First-principles data

formula & symmetry & case & functional & remark & log10 of the vacancies per host atom needed to trap half of the F (100 °C) & log10 of the vacancies per host atom needed to trap half of the F (400 °C) & log10 of the vacancies per host atom needed to trap half of the F (800 °C) \\
\hline
V & #229 & one fluorine atom captured by a single vacancy & r2SCAN+rVV10 on rescaled r2SCAN geometries & not checked against measurements; run without spin, though r2SCAN would give the crystal moments & -18.2 & -10.2 & -6.6 \\